First-principles data

- bcc iron (space group #229): DFT (PBEsol) average DOS within approximately ±0.4 eV of the Fermi level 0.939 states/eV per atom, spin polarization near the Fermi level 34.38 %, largest atomic spin magnetic moment 2.186 Bohr magnetons; vs experiment: ordered moment = 2.2 μB (bcc, for Fe, 0 K, neutron diffraction)
- fcc scandium dihydride, oxygen at the hydrogen position (OH), 3.12% O-doped: DFT-LDA average DOS within approximately ±0.4 eV of the Fermi level 0.242 states/eV per atom
- GeSi7 (space group #146): DFT (PBEsol) average DOS within approximately ±0.4 eV of the Fermi level 0.141 states/eV per atom
- Si5PC2 (space group #8), closely spaced impurity pair: DFT-LDA average DOS within approximately ±0.4 eV of the Fermi level 0.193 states/eV per atom, E_int of the pair (< 0 for attraction) -0.937 eV